Computed values

According to B2GP-PLYP-D3(BJ)//ωB97X-D3(BJ), the gas-phase dissociative ionization e⁻ + CoFCl2 → CoCl2⁺ + F + 2 e⁻ (remark: not checked against measurements) has a thermochemical threshold at 0 K of 13.25 eV.

According to DFT-PBEsol, the band of the O-H stretch of hydrogen-bonded OH bonded to Si (the highest in wavenumber of 3 such; one mode per cell) at the reacting site before the step O-H* + SiMe3Cl → O-SiMe3* + HCl on amorphous SiO2 with 4.1 OH/nm² (1.5 nm² cell) (remark: such values missed their lab check in r2SCAN+rVV10; one small patch, and a learned potential made the glass) has a harmonic vibrational wavenumber ν̃ of 3471 cm-1.

According to ωB97M-V//ωB97X-D3(BJ), gaseous Pt(CO)2(NH3) (name: amminedicarbonylplatinum) has a weight of C-centered 2p orbitals in the fragmented anion's excess-electron orbital of 64 %, a weight of O-centered 2p orbitals in the fragmented anion's excess-electron orbital of 23 %, a proportion of the fragmented anion's extra-electron orbital not accounted for by shells occupied in the isolated atoms of 13 % and a r_rms of the excess-electron orbital (fragmented anion) of 2.4 Å.

At the rev-vdW-DF2 level, the band of the antisymmetric Si-N stretch of N bonded to two C and Si (one mode per cell) at the reacting site after the step N-H* + SiMe2(NMe2)2 → N-SiMe(NMe2)2* + CH4 on β-Si3N4(0001) with NH2 and NH coverages of 6.0 and 6.0 nm⁻² (1.5 nm² cell) (remark: such values missed their lab check in r2SCAN+rVV10; the product may have lower forms) shows a harmonic vibrational wavenumber ν̃ of 655 cm-1.

According to DFT-r2SCAN, Au on Si's site next to interstitial O in diamond cubic Si in Fd-3m (charge -1, Cs symmetry) has an average distance between the defect O and its 2 neighbouring Si atoms in a supercell of 64 lattice sites sampled at a single k-point of 1.621 Å and a total magnetic moment (spin contribution) of 0 μ_B.

At the rev-vdW-DF2 with HSE06 band edges level, B substituting for P in zinc blende GaP (with the pure elements as reservoirs) (remark: not checked against measurements) shows an E_form (EF at midgap) of 2.00 eV and a ground-state defect charge for EF − EV = Eg/2 of -2 e.

At the ωB97M-V//ωB97X-D3(BJ) level, gaseous AlMe2(OH2) (name: aquadimethylaluminium) shows an Al 3p contribution to the orbital from which the electron is removed in vertical ionisation of 45 %, an Al 3s contribution to the orbital from which the electron is removed in vertical ionisation of 24 %, a C 2p contribution to the orbital from which the electron is removed in vertical ionisation of 9 %, a H 1s contribution to the orbital from which the electron is removed in vertical ionisation of 7 %, a fraction of the orbital vacated by vertical ionization not spanned by the occupied free-atom shells of 9 % and an RMS radius of the orbital vacated by vertical ionization of 1.9 Å.

At the transition-state theory on r2SCAN+rVV10 level, the reaction Ru(tmm)(CO)3 → Ru(tmm)(CO)2* + CO (Ru(tmm)(CO)3 = tricarbonyl(trimethylenemethane)ruthenium) at a full inhibitor layer of aniline (bound by aniline + OH* → C6H6N* + H2O; 4.5 per nm²), less one molecule per cell, on amorphous Al2O3 with 7.2 OH/nm² (1.11 nm² cell, gas at 10 Pa) (remark: not checked against measurements; from a constrained structure, not a true saddle; one patch of a glass that a learned potential made; the slab has a lower form; with estimated vibrations) shows a log₁₀ of the Arrhenius prefactor for the surface reaction starting from the adsorbed state, in s⁻¹, at 250 °C of 13.4 and a log10 of the surface reaction rate constant relative to the adsorbed state, k in s⁻¹, T = 250 °C of -22.2.